Computed values

formula, symmetry, system, functional, result
cubic magnesium beryllium silicide (MgBeSi), No. 216, (110) slab, r²SCAN, work function 3.97 eV
monoclinic Sn₂Zn₂Sb₃P, No. 5, -, r2SCAN+rVV10, "aa component of the lattice thermal conductivity tensor at 300 K (BTE with r2SCAN force constants) 10.18 W/m-K; κ_L along b at 300 K (r2SCAN, phonon BTE) 10.95 W/m-K; lattice thermal conductivity along [001] at 300 K obtained by solving the BTE with r2SCAN force constants 10.40 W/m-K; Λ_50 at 300 K (phonon BTE, r2SCAN) 183.9 nm; mean κ_lat at 300 K with no phonon–isotope scattering (r2SCAN phonon BTE) 10.83 W/m-K; 4-phonon to total scattering rate ratio for heat-carrying modes (phonon BTE, r2SCAN, 300 K) 12.5 %"
orthorhombic C₄H₁₁NBr₂, No. 62, -, DD-RSH-CAM with spin-orbit coupling, calculated bandgap 7.50 eV
tetragonal Au₅Ag₆Mg₅La₃Ca₄Te₇, No. 99, -, GGA-PBEsol, net magnetic moment μ 0.00 μB/atom